{"formula": "SrMgSe2", "sg": "P4/mmm", "xc": "PET-OMAD-S (machine-learned potential)", "remark": "doubtful: the cell and its end members may not have kept one structure", "excess enthalpy over a mechanical mixture of Fm-3m MgSe and Fm-3m SrSe [meV per atom]": 143.5}